r²SCAN predicts that a Sc₄NiPd₃(2 1 1) slab (space group No. 229) (no spin) has a WF of 3.5 eV.
r²SCAN gives an Ir₆Pd₂B₈Br₃(0 0 1) slab (space group No. 2) a WF of 5.7 eV.
r²SCAN gives a VPt₈(3 0 1) slab (space group No. 139) a WF of 5.5 eV.
r²SCAN gives the (0001) surface of KSc6Zr2N9 (space group P63/mmc) a WF of 1.8 eV.